Relaxed structures from a DFT study of a neutral S atom on Si's site in Br-covered Si(001)-2×1

They can include metastable forms and reference structures, such as a clean host or a free molecule. Learned potentials proposed many of the starting structures, and made any amorphous part.

A slab (Br16H32SSi223), relaxed in r2SCAN+rVV10 with the first 64 atoms held:
272
Lattice="15.3748 0 0 0 15.3748 0 0 0 32.5" pbc="T T F"
H 1.133 1.922 6
H 2.711 1.922 6
H 4.977 1.922 6
H 6.554 1.922 6
H 8.82 1.922 6
H 10.398 1.922 6
H 12.664 1.922 6
H 14.242 1.922 6
H 1.133 5.766 6
H 2.711 5.766 6
H 4.977 5.766 6
H 6.554 5.766 6
H 8.82 5.766 6
H 10.398 5.766 6
H 12.664 5.766 6
H 14.242 5.766 6
H 1.133 9.609 6
H 2.711 9.609 6
H 4.977 9.609 6
H 6.554 9.609 6
H 8.82 9.609 6
H 10.398 9.609 6
H 12.664 9.609 6
H 14.242 9.609 6
H 1.133 13.453 6
H 2.711 13.453 6
H 4.977 13.453 6
H 6.554 13.453 6
H 8.82 13.453 6
H 10.398 13.453 6
H 12.664 13.453 6
H 14.242 13.453 6
Si 0 1.922 6.968
Si 3.844 1.922 6.968
Si 7.687 1.922 6.968
Si 11.531 1.922 6.968
Si 0 5.766 6.968
Si 3.844 5.766 6.968
Si 7.687 5.766 6.968
Si 11.531 5.766 6.968
Si 0 9.609 6.968
Si 3.844 9.609 6.968
Si 7.687 9.609 6.968
Si 11.531 9.609 6.968
Si 0 13.453 6.968
Si 3.844 13.453 6.968
Si 7.687 13.453 6.968
Si 11.531 13.453 6.968
Si 0 0 8.327
Si 3.844 0 8.327
Si 7.687 0 8.327
Si 11.531 0 8.327
Si 0 3.844 8.327
Si 3.844 3.844 8.327
Si 7.687 3.844 8.327
Si 11.531 3.844 8.327
Si 0 7.687 8.327
Si 3.844 7.687 8.327
Si 7.687 7.687 8.327
Si 11.531 7.687 8.327
Si 0 11.531 8.327
Si 3.844 11.531 8.327
Si 7.687 11.531 8.327
Si 11.531 11.531 8.327
Si 1.922 0.002 9.683
Si 5.765 0 9.687
Si 9.609 0 9.681
Si 1.922 3.844 9.683
Si 5.766 3.844 9.687
Si 9.609 3.843 9.681
Si 13.453 3.844 9.687
Si 1.922 7.687 9.683
Si 5.766 7.688 9.687
Si 9.608 7.688 9.681
Si 13.453 7.688 9.687
Si 1.922 11.529 9.683
Si 5.765 11.531 9.687
Si 9.608 11.531 9.681
Si 13.455 11.534 9.684
Si 13.455 15.372 9.684
Si 1.925 1.925 11.042
Si 5.764 1.922 11.048
Si 9.61 1.921 11.036
Si 13.458 1.918 11.041
Si 1.923 5.766 11.042
Si 5.766 5.766 11.048
Si 9.608 5.765 11.036
Si 13.451 5.766 11.049
Si 1.925 9.606 11.042
Si 5.764 9.61 11.048
Si 9.609 9.61 11.036
Si 13.457 9.613 11.041
Si 1.918 13.453 11.036
Si 5.762 13.453 11.048
Si 9.606 13.453 11.037
Si 13.449 13.453 11.048
Si 0.006 1.923 12.402
Si 3.841 1.928 12.409
Si 7.692 1.921 12.399
Si 11.531 1.914 12.389
Si 0.005 5.766 12.403
Si 3.841 5.766 12.407
Si 7.693 5.765 12.402
Si 11.521 5.765 12.403
Si 0.006 9.609 12.402
Si 3.841 9.605 12.41
Si 7.691 9.611 12.399
Si 11.53 9.617 12.39
Si 0.002 13.453 12.401
Si 3.832 13.453 12.4
Si 7.689 13.453 12.4
Si 11.519 13.453 12.401
Si 11.526 3.835 13.748
Si 11.525 7.695 13.749
Si 0.003 0.001 13.76
Si 3.826 0 13.759
Si 7.69 0 13.759
Si 11.515 0 13.757
Si 0.01 3.844 13.763
Si 7.698 3.84 13.758
Si 3.843 3.855 13.777
Si 0.009 7.687 13.763
Si 3.842 7.678 13.777
Si 7.698 7.69 13.758
Si 0.003 11.531 13.76
Si 3.826 11.533 13.76
Si 7.69 11.531 13.76
Si 11.515 11.531 13.758
Si 1.914 0.001 15.14
Si 9.601 -0.001 15.138
Si 13.444 0 15.097
Si 1.923 3.846 15.146
Si 5.784 3.844 15.118
Si 9.617 3.827 15.118
Si 13.448 3.844 15.098
Si 1.922 7.687 15.145
Si 5.783 7.688 15.116
Si 9.615 7.703 15.118
Si 13.447 7.688 15.098
Si 1.914 11.532 15.141
Si 5.756 11.536 15.096
Si 9.6 11.532 15.139
Si 13.444 11.531 15.097
Si 5.757 15.371 15.096
Si 5.75 1.915 16.447
Si 13.442 1.922 16.447
Si 9.761 5.764 16.378
Si 13.452 5.766 16.445
Si 5.75 9.616 16.446
Si 13.442 9.61 16.448
Si 13.442 13.453 16.447
Si 1.909 1.923 16.509
Si 9.597 1.923 16.502
Si 1.921 5.767 16.512
Si 5.694 5.766 16.45
Si 1.909 9.61 16.51
Si 9.596 9.608 16.501
Si 1.91 13.454 16.508
Si 5.754 13.454 16.45
Si 9.598 13.453 16.505
Si 3.859 1.923 17.84
Si 7.64 1.931 17.823
Si 11.548 1.924 17.833
Si 15.33 1.923 17.839
Si 11.57 5.766 17.835
Si 15.34 5.767 17.839
Si 3.859 9.61 17.84
Si 7.639 9.601 17.823
Si 11.548 9.607 17.833
Si 15.33 9.61 17.839
Si 3.861 13.454 17.838
Si 7.644 13.455 17.835
Si 11.55 13.453 17.833
Si 15.331 13.454 17.837
Si 3.854 5.767 17.868
S 7.598 5.769 17.874
Si 3.871 0.001 19.198
Si 7.625 0.012 19.193
Si 11.562 0.002 19.191
Si 15.314 0.001 19.197
Si 3.857 3.84 19.207
Si 11.561 3.848 19.192
Si 15.309 3.845 19.196
Si 3.857 7.693 19.208
Si 11.561 7.684 19.192
Si 15.308 7.688 19.197
Si 3.87 11.532 19.197
Si 7.623 11.522 19.194
Si 11.561 11.53 19.191
Si 15.314 11.532 19.197
Si 7.591 3.782 19.251
Si 7.589 7.754 19.257
Si 9.588 3.865 20.444
Si 9.588 7.668 20.446
Si 1.904 0.002 20.465
Si 9.592 0.005 20.452
Si 1.892 3.843 20.47
Si 1.891 7.692 20.472
Si 1.903 11.531 20.464
Si 9.591 11.527 20.452
Si 5.747 0.006 20.643
Si 13.436 0.001 20.643
Si 13.433 3.846 20.645
Si 13.432 7.688 20.645
Si 5.746 11.528 20.644
Si 13.435 11.531 20.642
Si 5.721 3.85 20.66
Si 5.719 7.684 20.663
Si 1.899 1.921 21.797
Si 9.578 1.933 21.77
Si 1.896 5.767 21.795
Si 9.586 5.766 21.792
Si 1.899 9.614 21.798
Si 9.58 9.6 21.771
Si 1.9 13.454 21.791
Si 9.586 13.453 21.777
Si 5.739 1.923 22.044
Si 13.432 1.923 22.036
Si 13.432 5.766 22.039
Si 5.737 9.612 22.045
Si 13.432 9.61 22.037
Si 5.741 13.454 22.034
Si 13.432 13.453 22.033
Si 5.732 5.767 22.055
Si 0.071 1.922 23.283
Si 3.721 1.921 23.289
Si 7.762 1.928 23.27
Si 11.408 1.927 23.263
Si 0.071 5.767 23.285
Si 3.716 5.767 23.292
Si 7.759 5.767 23.28
Si 11.414 5.766 23.278
Si 0.071 9.613 23.284
Si 3.72 9.615 23.292
Si 7.762 9.606 23.269
Si 11.409 9.608 23.265
Si 0.071 13.455 23.278
Si 3.724 13.454 23.282
Si 7.761 13.454 23.267
Si 11.411 13.454 23.267
Si 0.688 -0.001 24.492
Si 8.381 0.002 24.475
Si 10.791 0.003 24.472
Si 0.689 3.844 24.495
Si 3.1 3.842 24.499
Si 8.381 3.845 24.487
Si 10.793 3.844 24.484
Si 0.688 7.691 24.494
Si 3.1 7.692 24.499
Si 8.381 7.689 24.486
Si 10.793 7.69 24.484
Si 0.686 11.536 24.495
Si 3.098 11.536 24.497
Si 8.38 11.532 24.474
Si 10.791 11.531 24.475
Si 3.1 15.373 24.495
Br 7.644 0.003 26.57
Br 11.527 0.005 26.568
Br 15.329 -0.001 26.588
Br 3.834 3.844 26.595
Br 7.644 3.845 26.582
Br 11.527 3.843 26.58
Br 15.33 3.844 26.591
Br 3.834 7.688 26.595
Br 7.645 7.687 26.581
Br 11.527 7.69 26.579
Br 15.331 7.69 26.591
Br 3.829 11.535 26.595
Br 7.639 11.529 26.568
Br 11.519 11.531 26.573
Br 15.322 11.536 26.589
Br 3.833 15.372 26.591

A slab (Br16H32SSi223), relaxed in r2SCAN+rVV10 with the first 64 atoms held:
272
Lattice="15.3748 0 0 0 15.3748 0 0 0 32.5" pbc="T T F"
H 1.133 1.922 6
H 2.711 1.922 6
H 4.977 1.922 6
H 6.554 1.922 6
H 8.82 1.922 6
H 10.398 1.922 6
H 12.664 1.922 6
H 14.242 1.922 6
H 1.133 5.766 6
H 2.711 5.766 6
H 4.977 5.766 6
H 6.554 5.766 6
H 8.82 5.766 6
H 10.398 5.766 6
H 12.664 5.766 6
H 14.242 5.766 6
H 1.133 9.609 6
H 2.711 9.609 6
H 4.977 9.609 6
H 6.554 9.609 6
H 8.82 9.609 6
H 10.398 9.609 6
H 12.664 9.609 6
H 14.242 9.609 6
H 1.133 13.453 6
H 2.711 13.453 6
H 4.977 13.453 6
H 6.554 13.453 6
H 8.82 13.453 6
H 10.398 13.453 6
H 12.664 13.453 6
H 14.242 13.453 6
Si 0 1.922 6.968
Si 3.844 1.922 6.968
Si 7.687 1.922 6.968
Si 11.531 1.922 6.968
Si 0 5.766 6.968
Si 3.844 5.766 6.968
Si 7.687 5.766 6.968
Si 11.531 5.766 6.968
Si 0 9.609 6.968
Si 3.844 9.609 6.968
Si 7.687 9.609 6.968
Si 11.531 9.609 6.968
Si 0 13.453 6.968
Si 3.844 13.453 6.968
Si 7.687 13.453 6.968
Si 11.531 13.453 6.968
Si 0 0 8.327
Si 3.844 0 8.327
Si 7.687 0 8.327
Si 11.531 0 8.327
Si 0 3.844 8.327
Si 3.844 3.844 8.327
Si 7.687 3.844 8.327
Si 11.531 3.844 8.327
Si 0 7.687 8.327
Si 3.844 7.687 8.327
Si 7.687 7.687 8.327
Si 11.531 7.687 8.327
Si 0 11.531 8.327
Si 3.844 11.531 8.327
Si 7.687 11.531 8.327
Si 11.531 11.531 8.327
Si 1.923 0 9.681
Si 5.767 0.001 9.689
Si 9.609 -0.001 9.683
Si 13.453 0 9.687
Si 1.922 3.842 9.679
Si 5.768 3.844 9.688
Si 9.605 3.847 9.687
Si 13.454 3.843 9.686
Si 1.922 7.688 9.681
Si 5.763 7.688 9.682
Si 9.611 7.687 9.679
Si 13.453 7.687 9.688
Si 1.922 11.533 9.679
Si 5.767 11.534 9.686
Si 9.605 11.526 9.689
Si 13.453 11.531 9.687
Si 1.925 1.921 11.037
Si 9.614 1.924 11.04
Si 13.456 1.922 11.048
Si 1.917 5.764 11.034
Si 5.75 5.772 11.042
Si 9.615 5.777 11.043
Si 13.456 5.765 11.047
Si 1.915 9.612 11.033
Si 5.747 9.606 11.038
Si 9.613 9.596 11.046
Si 13.454 9.608 11.048
Si 9.613 13.45 11.04
Si 1.925 13.453 11.037
Si 13.456 13.453 11.048
Si 5.77 1.925 11.051
Si 5.77 13.451 11.051
Si 7.679 5.691 12.346
Si 7.671 9.685 12.344
Si 0.011 1.921 12.4
Si 3.841 1.921 12.401
Si 7.7 1.929 12.401
Si 11.53 1.922 12.403
Si 0.008 5.765 12.402
Si 3.829 5.762 12.396
Si 11.53 5.767 12.401
Si 0.007 9.608 12.402
Si 3.829 9.614 12.394
Si 11.53 9.607 12.403
Si 7.7 13.445 12.402
Si 0.011 13.453 12.4
Si 3.841 13.454 12.401
Si 11.53 13.453 12.403
Si 3.84 7.689 13.739
S 7.683 7.689 13.741
Si 0.017 0 13.76
Si 3.841 0 13.762
Si 7.706 -0.001 13.762
Si 11.528 0 13.762
Si 0.016 3.843 13.758
Si 3.839 3.843 13.759
Si 7.704 3.847 13.774
Si 11.526 3.845 13.762
Si 0.023 7.687 13.759
Si 11.539 7.687 13.756
Si 0.016 11.531 13.758
Si 3.839 11.533 13.76
Si 7.702 11.528 13.775
Si 11.527 11.531 13.762
Si 1.929 0 15.14
Si 5.774 0.001 15.097
Si 9.618 -0.001 15.142
Si 13.461 0 15.099
Si 1.928 3.843 15.139
Si 5.771 3.836 15.099
Si 9.617 3.841 15.148
Si 13.461 3.842 15.098
Si 1.941 7.688 15.137
Si 5.71 7.691 15.124
Si 13.463 7.687 15.097
Si 1.928 11.533 15.139
Si 5.771 11.539 15.101
Si 9.617 11.533 15.146
Si 13.461 11.531 15.098
Si 9.753 7.682 15.246
Si 13.462 1.921 16.449
Si 5.798 5.761 16.437
Si 13.462 5.766 16.446
Si 5.795 9.617 16.44
Si 13.461 9.609 16.445
Si 13.462 13.453 16.449
Si 1.932 1.921 16.508
Si 5.776 1.918 16.451
Si 9.621 1.918 16.512
Si 9.625 5.748 16.525
Si 1.938 5.766 16.503
Si 1.937 9.609 16.503
Si 9.623 9.621 16.521
Si 1.932 13.454 16.508
Si 5.775 13.457 16.452
Si 9.62 13.455 16.511
Si 3.885 1.921 17.838
Si 7.668 1.921 17.839
Si 11.575 1.92 17.841
Si 15.354 1.922 17.837
Si 3.897 5.773 17.824
Si 7.672 5.76 17.842
Si 11.58 5.761 17.843
Si 15.357 5.766 17.833
Si 3.895 9.603 17.826
Si 7.671 9.614 17.841
Si 11.577 9.613 17.84
Si 15.356 9.609 17.833
Si 3.884 13.454 17.838
Si 7.667 13.453 17.839
Si 11.574 13.453 17.84
Si 15.354 13.452 17.837
Si 3.901 0 19.198
Si 7.655 0 19.199
Si 11.589 0 19.199
Si 15.341 0 19.197
Si 3.909 3.847 19.191
Si 7.658 3.84 19.201
Si 11.599 3.838 19.205
Si 15.344 3.844 19.195
Si 3.908 7.688 19.191
Si 7.656 7.687 19.196
Si 11.587 7.687 19.193
Si 15.343 7.687 19.193
Si 3.906 11.529 19.192
Si 7.656 11.533 19.2
Si 11.596 11.535 19.204
Si 15.343 11.53 19.195
Si 1.934 0 20.461
Si 9.622 0 20.463
Si 1.939 3.846 20.456
Si 9.627 3.842 20.463
Si 1.938 7.687 20.454
Si 9.624 7.687 20.461
Si 1.938 11.53 20.457
Si 9.625 11.532 20.463
Si 5.779 0 20.647
Si 13.466 0 20.648
Si 5.78 3.843 20.647
Si 5.781 7.687 20.645
Si 13.465 7.687 20.643
Si 5.78 11.531 20.647
Si 13.473 3.839 20.652
Si 13.471 11.534 20.651
Si 1.937 1.923 21.786
Si 9.625 1.921 21.79
Si 1.937 5.766 21.784
Si 9.623 5.765 21.787
Si 1.938 9.608 21.784
Si 9.623 9.61 21.788
Si 1.936 13.452 21.787
Si 9.624 13.453 21.79
Si 5.78 1.921 22.04
Si 13.472 1.919 22.044
Si 5.781 5.765 22.039
Si 13.467 5.766 22.038
Si 5.781 9.609 22.038
Si 13.468 9.608 22.038
Si 5.78 13.453 22.039
Si 13.471 13.455 22.044
Si 0.115 1.92 23.281
Si 3.762 1.922 23.277
Si 7.799 1.921 23.28
Si 11.451 1.921 23.28
Si 0.112 5.767 23.275
Si 3.762 5.766 23.276
Si 7.799 5.765 23.278
Si 11.449 5.765 23.277
Si 0.113 9.608 23.275
Si 3.762 9.608 23.276
Si 7.799 9.61 23.279
Si 11.449 9.609 23.277
Si 0.115 13.455 23.281
Si 3.762 13.452 23.276
Si 7.799 13.454 23.28
Si 11.45 13.453 23.279
Si 0.736 0 24.493
Si 3.148 -0.001 24.488
Si 8.419 0 24.492
Si 10.832 -0.001 24.49
Si 0.73 3.845 24.487
Si 3.143 3.844 24.486
Si 8.418 3.843 24.489
Si 10.831 3.843 24.488
Si 0.732 7.687 24.486
Si 3.144 7.687 24.486
Si 8.418 7.687 24.488
Si 10.83 7.687 24.488
Si 0.732 11.53 24.486
Si 3.144 11.53 24.486
Si 8.417 11.531 24.489
Si 10.83 11.53 24.488
Br 0.006 -0.001 26.59
Br 3.89 0.001 26.581
Br 7.692 0.001 26.59
Br 11.569 -0.001 26.585
Br 3.876 3.845 26.583
Br 7.684 3.843 26.585
Br 11.563 3.845 26.585
Br 15.371 3.847 26.583
Br 3.878 7.687 26.582
Br 7.685 7.687 26.585
Br 11.564 7.687 26.584
Br 15.372 7.687 26.582
Br 3.878 11.53 26.582
Br 7.685 11.531 26.586
Br 11.564 11.53 26.584
Br 15.372 11.528 26.582

A slab (Br15H32SSi223, net moment 1 μB), relaxed in r2SCAN+rVV10 with the first 64 atoms held:
271
Lattice="15.3748 0 0 0 15.3748 0 0 0 32.5" pbc="T T F"
H 1.133 1.922 6
H 2.711 1.922 6
H 4.977 1.922 6
H 6.554 1.922 6
H 8.82 1.922 6
H 10.398 1.922 6
H 12.664 1.922 6
H 14.242 1.922 6
H 1.133 5.766 6
H 2.711 5.766 6
H 4.977 5.766 6
H 6.554 5.766 6
H 8.82 5.766 6
H 10.398 5.766 6
H 12.664 5.766 6
H 14.242 5.766 6
H 1.133 9.609 6
H 2.711 9.609 6
H 4.977 9.609 6
H 6.554 9.609 6
H 8.82 9.609 6
H 10.398 9.609 6
H 12.664 9.609 6
H 14.242 9.609 6
H 1.133 13.453 6
H 2.711 13.453 6
H 4.977 13.453 6
H 6.554 13.453 6
H 8.82 13.453 6
H 10.398 13.453 6
H 12.664 13.453 6
H 14.242 13.453 6
Si 0 1.922 6.968
Si 3.844 1.922 6.968
Si 7.687 1.922 6.968
Si 11.531 1.922 6.968
Si 0 5.766 6.968
Si 3.844 5.766 6.968
Si 7.687 5.766 6.968
Si 11.531 5.766 6.968
Si 0 9.609 6.968
Si 3.844 9.609 6.968
Si 7.687 9.609 6.968
Si 11.531 9.609 6.968
Si 0 13.453 6.968
Si 3.844 13.453 6.968
Si 7.687 13.453 6.968
Si 11.531 13.453 6.968
Si 0 0 8.327
Si 3.844 0 8.327
Si 7.687 0 8.327
Si 11.531 0 8.327
Si 0 3.844 8.327
Si 3.844 3.844 8.327
Si 7.687 3.844 8.327
Si 11.531 3.844 8.327
Si 0 7.687 8.327
Si 3.844 7.687 8.327
Si 7.687 7.687 8.327
Si 11.531 7.687 8.327
Si 0 11.531 8.327
Si 3.844 11.531 8.327
Si 7.687 11.531 8.327
Si 11.531 11.531 8.327
Si 1.922 0 9.68
Si 5.765 0 9.687
Si 9.609 0 9.681
Si 13.453 0 9.687
Si 1.922 3.844 9.681
Si 5.765 3.843 9.688
Si 9.609 3.844 9.681
Si 13.453 3.844 9.687
Si 1.922 7.687 9.681
Si 5.765 7.687 9.688
Si 9.609 7.687 9.682
Si 13.453 7.687 9.688
Si 1.922 11.531 9.68
Si 5.765 11.531 9.687
Si 9.609 11.531 9.681
Si 13.453 11.532 9.687
Si 1.922 1.922 11.035
Si 5.765 1.921 11.049
Si 9.609 1.922 11.037
Si 13.453 1.922 11.048
Si 1.922 5.765 11.037
Si 5.765 5.765 11.049
Si 9.609 5.765 11.038
Si 13.453 5.765 11.049
Si 1.922 9.61 11.037
Si 5.765 9.609 11.049
Si 9.609 9.609 11.038
Si 13.453 9.61 11.049
Si 1.922 13.453 11.035
Si 5.765 13.453 11.049
Si 9.609 13.453 11.037
Si 13.453 13.454 11.048
Si 0.008 1.921 12.399
Si 3.836 1.921 12.401
Si 7.693 1.921 12.401
Si 11.525 1.921 12.401
Si 0.007 5.764 12.402
Si 3.836 5.765 12.402
Si 7.694 5.765 12.402
Si 11.525 5.765 12.401
Si 0.007 9.61 12.402
Si 3.836 9.61 12.402
Si 7.694 9.609 12.402
Si 11.525 9.61 12.402
Si 0.009 13.454 12.4
Si 3.836 13.453 12.401
Si 7.694 13.453 12.401
Si 11.525 13.454 12.401
Si 0.015 0 13.758
Si 3.83 0 13.761
Si 7.697 0 13.762
Si 11.522 0 13.761
Si 0.011 3.841 13.76
Si 3.832 3.843 13.761
Si 7.697 3.842 13.761
Si 11.522 3.843 13.76
Si 0.011 7.687 13.759
Si 3.831 7.688 13.76
Si 7.697 7.687 13.76
Si 11.522 7.687 13.759
Si 0.011 11.534 13.76
Si 3.832 11.533 13.761
Si 7.697 11.532 13.761
Si 11.522 11.533 13.76
Si 1.921 0.001 15.147
Si 5.761 0 15.096
Si 9.609 0 15.142
Si 13.458 0 15.093
Si 1.921 3.842 15.143
Si 5.764 3.841 15.098
Si 9.609 3.841 15.14
Si 13.455 3.839 15.097
Si 1.921 7.688 15.143
Si 5.763 7.688 15.097
Si 9.61 7.687 15.139
Si 13.454 7.687 15.097
Si 1.921 11.534 15.143
Si 5.764 11.533 15.098
Si 9.609 11.534 15.14
Si 13.455 11.535 15.097
Si 5.761 1.919 16.449
Si 13.456 1.917 16.448
Si 5.763 5.764 16.445
Si 13.457 5.762 16.444
Si 5.762 9.61 16.445
Si 13.457 9.612 16.444
Si 5.761 13.455 16.449
Si 13.456 13.458 16.448
Si 1.922 1.923 16.518
Si 9.609 1.921 16.511
Si 1.92 5.764 16.51
Si 9.61 5.764 16.504
Si 1.92 9.611 16.51
Si 9.61 9.61 16.504
Si 1.922 13.452 16.516
Si 9.609 13.454 16.511
Si 3.878 1.923 17.847
Si 7.651 1.916 17.836
Si 11.567 1.911 17.835
Si 15.34 1.923 17.844
Si 3.874 5.763 17.836
Si 7.655 5.762 17.829
Si 11.566 5.758 17.828
Si 15.342 5.764 17.839
Si 3.874 9.613 17.837
Si 7.654 9.612 17.829
Si 11.567 9.616 17.828
Si 15.342 9.61 17.84
Si 3.876 13.454 17.846
Si 7.651 13.458 17.835
Si 11.566 13.463 17.835
Si 15.341 13.451 17.844
Si 3.89 0.001 19.207
Si 7.64 0 19.204
Si 11.567 0 19.21
Si 15.325 -0.001 19.202
Si 3.893 3.849 19.207
Si 7.635 3.84 19.187
Si 11.587 3.834 19.186
Si 15.325 3.846 19.205
Si 3.883 7.688 19.188
Si 7.641 7.687 19.181
Si 11.59 7.687 19.171
Si 15.33 7.687 19.197
Si 3.892 11.529 19.205
Si 7.635 11.534 19.187
Si 11.585 11.54 19.186
Si 15.324 11.527 19.206
Si 9.609 3.81 20.429
Si 9.625 7.687 20.419
Si 9.607 11.561 20.431
Si 1.919 0 20.465
Si 9.599 -0.001 20.482
Si 1.921 3.844 20.465
Si 1.922 7.688 20.462
Si 1.92 11.532 20.465
Si 5.761 7.689 20.629
Si 13.447 7.687 20.642
Si 5.767 0.001 20.658
Si 13.448 -0.001 20.652
Si 13.448 3.845 20.657
Si 5.779 3.85 20.66
Si 5.777 11.526 20.658
Si 13.446 11.526 20.658
Si 9.634 5.744 21.699
Si 9.629 9.629 21.704
Si 1.917 1.922 21.792
Si 9.596 1.926 21.801
Si 1.923 5.767 21.79
Si 1.921 9.609 21.789
Si 9.595 13.446 21.801
Si 1.917 13.454 21.792
Si 13.447 1.921 22.046
Si 5.768 5.789 22.042
Si 13.444 5.78 22.049
Si 5.764 9.59 22.039
Si 13.446 13.452 22.047
Si 5.768 1.927 22.051
Si 13.441 9.593 22.051
Si 5.767 13.448 22.051
Si 7.848 5.744 23.179
Si 11.389 5.742 23.25
Si 7.839 9.634 23.181
Si 0.092 1.922 23.283
Si 3.744 1.921 23.279
Si 7.777 1.943 23.302
Si 11.426 1.914 23.281
Si 0.098 5.771 23.285
Si 3.747 5.769 23.285
Si 0.096 9.605 23.285
Si 3.746 9.606 23.284
Si 11.386 9.627 23.253
Si 7.776 13.431 23.302
Si 0.092 13.454 23.283
Si 3.743 13.454 23.28
Si 11.424 13.456 23.281
S 8.377 7.679 24.335
Si 10.69 7.682 24.373
Si 0.714 0 24.493
Si 3.127 0 24.491
Si 8.397 0 24.489
Si 0.714 3.845 24.489
Si 3.127 3.842 24.49
Si 10.802 3.833 24.481
Si 8.405 3.883 24.487
Si 0.718 7.688 24.505
Si 3.139 7.688 24.501
Si 0.713 11.531 24.489
Si 3.126 11.533 24.49
Si 8.401 11.492 24.488
Si 10.798 11.538 24.481
Si 10.805 15.373 24.487
Br 11.147 7.687 26.539
Br 3.867 0 26.585
Br 7.677 0.002 26.593
Br 11.555 -0.001 26.58
Br 15.361 0 26.592
Br 3.844 3.836 26.592
Br 15.366 3.846 26.59
Br 11.57 3.871 26.566
Br 7.638 4.064 26.567
Br 3.995 7.687 26.556
Br 15.282 7.688 26.577
Br 7.636 11.314 26.57
Br 3.842 11.538 26.593
Br 11.566 11.503 26.567
Br 15.364 11.531 26.589
